SiH2(NHtBu)2 adsorbed on Ge(100)-(2×1), with one H on each dimer atom, molecularly adsorbed at 0.39 per nm² | r2SCAN+rVV10 | shortest nonbonded distance from Si of the adsorbed species to H of the substrate surface 2.83 Å
trisilylamine adsorbed on Si(111), with one H on each top Si atom, molecularly adsorbed at 0.87 per nm² | r2SCAN+rVV10 | shortest nonbonded distance from Si of the adsorbed species to H of the substrate surface 3.08 Å
SiH3(NiPr2) adsorbed on a β-Si3N4(0001) surface terminated with 6.0 NH2 nm⁻² and 6.0 NH nm⁻², molecularly adsorbed at 0.67 per nm² | r2SCAN+rVV10 | shortest nonbonded distance from Si of the adsorbed species to H of the substrate surface 2.85 Å | maximum adsorption-induced Si–N bond length change 0.011 Å
Si(OEt)4 adsorbed on Si0.5Ge0.5(100)-(2×1), with one H on each dimer atom, molecularly adsorbed at 0.82 per nm² | r2SCAN+rVV10 (remark: one random arrangement of the alloy) | shortest nonbonded distance from Si of the adsorbed species to H of the substrate surface 3.05 Å
SiF4 on 1 ML H-capped 4H-SiC(0001) (one H atop each top Si), molecularly adsorbed at 1.02 per nm² | r2SCAN+rVV10 | shortest nonbonded distance from Si of the adsorbed species to H of the substrate surface 2.83 Å | maximum adsorption-induced Si–F bond length change 0.001 Å
adsorbed SiH3Cl on the NH-terminated TiN(111) surface, with NH groups occupying all of the next N positions, molecularly adsorbed at 1.08 per nm² | r2SCAN+rVV10 (remark: an idealized termination) | shortest nonbonded distance from Si of the adsorbed species to H of the substrate surface 2.93 Å | maximum adsorption-induced Si–Cl bond length change 0.006 Å | maximum adsorption-induced Si–H bond length change 0.002 Å
SiH4/AlN(10-10) with Al–F capping on every top Al and N–H capping on every top N, molecularly adsorbed at 1.08 per nm² | r2SCAN+rVV10 | shortest nonbonded distance from Si of the adsorbed species to H of the substrate surface 2.77 Å | maximum adsorption-induced Si–H bond length change 0.006 Å
SiH2(NHtBu)2 adsorbed on α-cristobalite SiO2(101) with 2.4 OSiMe3 and 2.4 OH per nm², coverage 0.61 per nm², intact | r2SCAN+rVV10 (remark: distant slab atoms move, so it may depend on the cell's size; one of several forms of this termination) | shortest nonbonded distance from Si of the adsorbed species to H of the substrate surface 2.94 Å
SiH4 adsorbed on diamond(111), with one H on each top C atom, coverage 1.14 per nm², intact | r2SCAN+rVV10 | shortest nonbonded distance from Si of the adsorbed species to H of the substrate surface 3.22 Å | maximum adsorption-induced Si–H bond length change 0.002 Å